Computed values

- Fe7Co5Pd2 (P4/mmm): r²SCAN (remark: doubtful: it includes the strain energy of another functional's geometry) enthalpy of formation -0.15 eV per atom
- V2MoSe6 (C2/m), isolated sheet, 1 layer: rVV10 (remark: doubtful: the average over energy may be far from the value at the Fermi level itself, and can even change the other way) density of states within about 0.2 eV of the Fermi energy 0.385 states/eV per atom